the aqueous cleavage of the Si-O bond of Si(OH)3-OSiF3 (a cluster model of SiO2) by OH⁻, 3 further explicit waters, etchant at 1 mol/L, associative path | r2SCAN-D4/SMD//B3LYP-D4 (remark: this method missed its lab check; the change with temperature is unreliable) | log10 k (Eyring, per bond, k in s⁻¹, 80 °C, 1 M etchant) 5.1
amorphous Ta2O5 with 4.7 OH per nm², band of the O-H stretch of OH bonded to two Ta (the lower in wavenumber of 2 such; one mode per cell), 1.3 nm² cell | rev-vdW-DF2 (remark: one small patch, and a learned potential made the glass) | mean internuclear distance r of the bonds taking part in the stretch 0.977 Å
Si(100)-(2×1), with one H on each dimer atom, reaction Si-H* + B2H6 → Si-B2H5* + H2, 1.18 nm² cell, gas at 10 Pa | transition-state theory on rev-vdW-DF2//r2SCAN+rVV10 (remark: this method missed its lab check on sticking probabilities; a lower path may exist; other bonds change too) | Arrhenius activation energy of the reaction from the adsorbed state at 250 °C 1.31 eV | common logarithm of the forward reaction rate coefficient (per second, from the adsorbed state) at 250 °C -0.1 | base-10 logarithm of the reverse rate coefficient in s⁻¹ at 250 °C 12.1 | log10 of the reactive uptake coefficient at 250 °C -13.6
the aqueous cleavage of the Si-N bond of SiF3-NHSiH3 (a cluster model of silicon nitride) by two HF, 3 further explicit waters, etchant at 1 mol/L, its parts already together, associative path | r2SCAN-D4/SMD//B3LYP-D4 (remark: this method missed its lab check; in ωB97M-V/SMD it lies below a neighboring minimum, so is no barrier from that side) | Gibbs free energy change from the isolated reactants to the second transition state (hydrogen transfer) at 25 °C -4.5 kJ/mol
SiClI2* on Si-terminated CoSi2(111) | r2SCAN+rVV10//rev-vdW-DF2 (remark: the same calculation in rev-vdW-DF2 missed its lab check) | formation energy referenced to gas-phase HCl, SiH4, HI and H2 -3.64 eV
a-InGaZnO (In:Ga:Zn = 4:1:1), In atom (bonded to 5 O; 3.32 Å from the defect) at interstitial H (charge +1; as a hydroxyl; nearest metals In at 2.7 Å, Ga at 2.7 Å, In at 2.7 Å, In at 2.8 Å and In at 2.9 Å) | LAK on r2SCAN geometries (remark: such values missed their lab check, which had only other elements; a learned potential made the glass) | QCC C_Q for In-115 -329 MHz
freestanding (010)-oriented monoclinic HfO2 (P21/c) thin film with a thickness of 6 cation layers, relaxed in-plane lattice parameters, as-cut surface areas, clean surfaces | r2SCAN+rVV10 (remark: not checked against measurements; the k-mesh can miss a band edge) | χ (bulk CBM, two-surface average) 3.69 eV
V_O with added H near the a-HfO2/a-In2O3 interface, in the amorphous HfO2, 5.4 Å away from interface 1 | DFT (r2SCAN) (remark: one site in one model; a nearby site is lower; a lower state of another sort isn't counted; a lower structure may be missing; the passivant doesn't stay bonded at the defect; includes a wider rearrangement of the stack; not checked against measurements) | H binding energy with EF at the valence band edge of a-In2O3 (free-atom reference, positive = bound) 5.69 eV | hydrogen binding energy (positive when bound, relative to the free atom) for a midgap Fermi level in amorphous In2O3 5.13 eV | detachment energy of hydrogen as a free atom when the Fermi level lies at the conduction band edge of amorphous In2O3 4.57 eV
wet-etch reaction in which aqueous F⁻ breaks the Si-Si bond of silicon modeled as a SiH2(OH)-SiH(SiH3)2 cluster, associative attack at 1 molar etchant, with 3 more water molecules included explicitly | ωB97M-V/C-PCM//B3LYP-D4 (remark: this method missed its lab check) | ΔG(separated reactants → reactant complex) at 25 °C 21.9 kJ/mol | ΔG_TS1 relative to the sum of the isolated reactants (Si–F bond making, T = 25 °C) 35.8 kJ/mol | relative Gibbs energy of intermediate 1 (adduct, 25 °C, separated reactants = 0) 22.4 kJ/mol | Gibbs free energy change at 25 °C from the separated reactants to the second intermediate, with the bond broken and a new group bonded to the central atom 10.4 kJ/mol | Gibbs free energy of TS3 (H transfer) relative to the separated reactants at 25 °C 24.3 kJ/mol | relative Gibbs energy of the post-reaction complex (25 °C, separated reactants as zero) -59.8 kJ/mol
aqueous conversion of [La(NO3)(H2O)7]²⁺ (square antiprismatic, singlet, ligand bound by 1 O) to [La(NO3)(H2O)6]²⁺ (dodecahedral, singlet, ligand bound by 2 O), balanced by liquid water; ligand, in any protonation state: nitrate | ωB97M-V/SMD//B3LYP-D4 with no outer waters (remark: not checked against measurements) | change in standard Gibbs free energy at 25 °C -7.1 kJ/mol
bare copper(111), aniline adsorbed, 0.88 nm² supercell | optB88-vdW//r2SCAN+rVV10 (remark: not checked against measurements) | ΔE_ads for the molecularly adsorbed state (negative = stable) -0.96 eV
gas-phase dissociative ionization e⁻ + Nb(NtBu)Br2 → NbBr2⁺ + NtBu + 2 e⁻ | B2GP-PLYP-D3(BJ)//ωB97X-D3(BJ) (remark: not checked against measurements) | thermodynamic threshold energy at 0 K 13.62 eV
an isolated pair of neutral B and Zr atoms, lowest electronic state found, spin-unrestricted | scalar-relativistic MP2 (remark: unlike r2SCAN's) | N↑ − N↓ at 0.35 Å separation 1
a-InGaZnO (In:Ga:Zn = 1:1:2), pristine structure from quench run 6 | r2SCAN ΔSCF (remark: such values missed their lab check; a learned potential made the glass) | change in the mean O 1s − In 3d binding energy difference relative to crystalline In2O3 0.10 eV | change in mean [BE(O 1s) − BE(Ga 2p)] vs. crystalline β-Ga2O3 -0.34 eV | change in the mean O 1s − Zn 2p binding energy difference relative to crystalline ZnO -0.39 eV
Al3Ti in I4/mmm, No. 139, freestanding 0.79 nm thick membrane with (101) surface orientation, made, D022 structure, 9 atomic layers, both faces Al-terminated and cut 0.87 Å above the next Al layer, 300 K, current along [1-1-1] | DFT (r2SCAN) (remark: not checked against measurements) | ballistic conductance per unit width G/W 3.96 G₀/nm | ballistic electrical conductance divided by cross-section area 0.391 ×10¹⁵ S/m² | ballistic conductance per unit area normalised by its bulk value 0.757 | σ/σ_bulk in the constant relaxation time approximation with τ = τ_bulk 0.542
reaction Mo((CH3)3CN)2* + O* → Mo(CH3C(CH2)(CH3)N)((CH3)3CN)* + OH* on Mo(321) | r2SCAN+rVV10//rev-vdW-DF2 (remark: this method puts whole depositions too far uphill) | reaction energy with each species adsorbed separately -0.27 eV
reaction of NbF5 with SiHCl3 to form Nb(SiCl3)F4 and HF in the gas phase | CCSD(T)//ωB97X-D3(BJ) (remark: not checked against measurements; its basis overbinds saddles with such heavy atoms, so the barrier is probably too low) | 298 K activation enthalpy for the singlet channel measured from the separated-reactant asymptote 173.0 kJ/mol
LiPd2Tl in I4/mmm, No. 139, r2SCAN lattice parameters and atomic positions | LAK | ρλ along the a axis at constant λ 17.3 ×10⁻¹⁶ Ω m² | (ρ₀λ)_c, constant mean free path 7.81 ×10⁻¹⁶ Ω m² | ratio λ/⟨σ⟩ of mean free path to direction-averaged conductivity (constant λ) 12.3 ×10⁻¹⁶ Ω m²
gas-phase reaction BH3(NH2Me) → BH3 + MeNH2 | ωB97M(2)//PBE0-D3(BJ) (remark: this method missed its lab check) | bond-breaking enthalpy at 298 K 142.3 kJ/mol
non-crystalline In-Zn oxide of metal composition In:Zn = 1:3, In atom (bonded to 5 O; 2.03 Å from the defect) at an O vacancy (charge +2; the missing O was bonded to 3 In and 1 Zn; nearest metals In at 2.0 Å, In at 2.2 Å, In at 2.6 Å, Zn at 2.8 Å and Zn at 2.9 Å) | DFT (r2SCAN) (remark: not checked against measurements; a learned potential made the glass; includes a lasting rearrangement of the glass; without the cell's charged background, about 0.2 eV higher per unit of positive charge; with the core hole its sign may differ) | ΔEB(In 1s, initial state) with respect to the pristine-film In average 0.29 eV | In 1s binding energy shift in the initial-state approximation, relative to the same atom without the defect 0.12 eV
reaction Ru(CH3C(O)CC(CH3)O)(acac)* → Ru(acac)* + CH3C(O)CC(CH3)O* on Al-terminated RuAl(100), acac: acetylacetonate | r2SCAN+rVV10//rev-vdW-DF2 (remark: the same calculation in rev-vdW-DF2 missed its lab check; the barrier may be far too high, as the path may not begin at the reactant's lowest pose) | activation barrier relative to the adsorbed reactant 2.68 eV
the gas-phase dissociation PO2(OH) → PO2 + OH | PBE0-D3(BJ)//ωB97X-D3(BJ) (remark: not checked against measurements) | bond dissociation energy (BDE) at 0 K 4.42 eV
beta-Ga2O3 in C2/m, F on O's site, charge +1, on the O site with 3 Ga at 1.84 to 1.94 Å | DFT (r2SCAN) (remark: such values missed their lab check, which had only other elements) | initial-state Ga 2p core-level binding energy shift relative to the pristine crystal for an atom 1.9 Å from the defect center 0.91 eV | Ga 2p ΔBE (initial state, defective minus perfect crystal, 2-atom average at 2.2 Å from the defect center) 0.75 eV
polar orthorhombic Hf0.5Zr0.5O2 (space group Pca2_1) with 6.25% of the cations replaced by La and 3.12% of the anions replaced by F, fully relaxed, one Hf15Zr15La2O62F2 special quasirandom structure (SQS), single-domain, x_1 along the long axis and x_3 along P, with P referenced to fluorite | DFT (r2SCAN) (remark: not checked against measurements) | piezoelectric stress coefficient e33 -1.41 C m⁻² | piezoelectric stress coefficient e31 -2.01 C m⁻² | piezoelectric stress coefficient e32 -1.51 C m⁻² | piezoelectric stress coefficient e15 -0.33 C m⁻² | piezoelectric stress coefficient e24 0.71 C m⁻²
the gas-phase dissociative electron attachment e⁻ + SbH2F → SbHF + H⁻ | CCSD(T)//ωB97X-D3(BJ) (remark: not checked against measurements) | thermodynamic threshold energy at 0 K 2.02 eV
non-crystalline Ga-Zn oxide of metal composition Ga:Zn = 1:5, Zn atom (bonded to 4 O; 3.81 Å from the defect) at an O vacancy holding one H (charge +1; as H on metal; the missing O was bonded to 4 Zn; nearest metals Zn at 1.7 Å, Zn at 2.1 Å, Zn at 2.8 Å, Zn at 3.2 Å and Zn at 3.6 Å) | LAK on r2SCAN geometries (remark: such values missed their lab check; a learned potential made the glass; includes a lasting rearrangement of the glass; the sign means little, as η is near 1) | C_Q(⁶⁷Zn) -10.5 MHz
amorphous In2O3, In atom (neighbours O at 2.12, 2.15, 2.18, 2.21 and 2.26 Å; H at 1.91 Å; nearest metal In at 3.23 Å; 1.91 Å from the defect) at an O vacancy holding one H (charge +1; as H on metal; the missing O was bonded to 4 In; nearest metals In at 1.9 Å, In at 2.2 Å, In at 2.3 Å, In at 2.5 Å and In at 3.7 Å) | LAK ΔSCF on r2SCAN geometries (remark: not checked against measurements; a learned potential made the glass; without the cell's charged background, about 0.2 eV higher per unit of positive charge) | EB(In 3d) − ⟨EB(In 3d, defect-free film)⟩ 0.04 eV
the product complex of the gas-phase ligand exchange MoO2Cl2 + Al(C2H5)3 → MoO2(C2H5)Cl + Al(C2H5)2Cl, singlet | ωB97X-D3(BJ) | Al–Cl distance (bond formed in the reaction) 2.27 Å | Mayer bond order of the Al–Cl bond formed in the reaction 0.62
Cl-passivated Si0.5Ge0.5(001)-(2×1) strained to the Si lattice constant (−2.0%), reaction H2(g) + Cl* → H* + HCl(g) (exchange with a surface group; the two bonds swap partners) at a surface Si atom, 2.36 nm² surface cell | transition-state theory on HSE06-D3(BJ)//r2SCAN+rVV10 (remark: not checked against measurements; one random arrangement of the alloy) | log10 of the rate in s⁻¹ per unoccupied site for gas-phase reactant at 1 Torr crossing the barrier at 400 °C -10.3 | log10 of the rate in s⁻¹ per unoccupied site for gas-phase reactant at 1 Torr crossing the barrier at 600 °C -6.9 | log10 of the rate in s⁻¹ per unoccupied site for gas-phase reactant at 1 Torr crossing the barrier at 800 °C -4.8 | log10 of the rate in s⁻¹ per unoccupied site for gas-phase reactant at 1 Torr crossing the barrier at 1000 °C -3.3
bare W(100) slab, one impact of a neutral 15 eV He atom, incident along the normal, on a line that passes 0.77 Å from W at the top and 1.23 Å from W 1.5 Å below the top, slab at 0 K, at the moment of the greatest force on the projectile | PBEsol on r2SCAN geometries (remark: not checked against measurements; one trajectory, not a mean) | potential energy relative to the slab at rest and the projectile at infinity 9.34 eV
aqueous cleavage of the Si-N bond of Si(SiH3)(NH2)2-NHSiH3 (a cluster model of silicon-rich nitride) by HF2⁻, associative attack at 1 molar etchant, with 3 more water molecules included explicitly | LC-ωPBE-D3(BJ)/SMD//B3LYP-D4 (remark: this method missed its lab check) | ΔG(separated reactants → reactant complex) at 25 °C 26.6 kJ/mol | ΔG_TS1 relative to the sum of the isolated reactants (Si–F bond making, T = 25 °C) 31.6 kJ/mol | relative Gibbs energy of intermediate 1 (adduct, 25 °C, separated reactants = 0) -29.7 kJ/mol | Gibbs free energy of TS2 (Si–F bond formation) relative to the separated reactants at 25 °C 35.3 kJ/mol | ΔG(separated reactants → adduct Int2) at 25 °C 10.1 kJ/mol | Gibbs free energy of TS3 (H transfer) relative to the separated reactants at 25 °C 28.8 kJ/mol
elementary step CH3C(CH)CH3* + * → CH3C(C)CH3* + H* on Ru(10-15) | optB88-vdW//rev-vdW-DF2 (remark: not checked against measurements) | reaction energy with each species adsorbed separately -0.40 eV